Sr2AuSb in I4/mmm, tetragonal by HSE06 → a-axis length 5.594 angstrom, lattice parameter c 7.880 angstrom, mass density 6.653 g/cm^3, mean distance to the closest neighbouring atom 3.421 angstrom, average nearest-neighbor distance around Sr (CN = 8) 3.421 angstrom